[Zr(OH)$_3$(H$_2$O)$_3$]⁺ in aqueous solution, distorted octahedral, S = 0 by ωB97M-V/SMD//B3LYP-D4 with no outer waters -> minimum Zr–OH Wiberg bond order 0.90, max Wiberg BO for Zr–hydroxo bonds 0.91, Wiberg bond order between Zr and coordinated water 0.30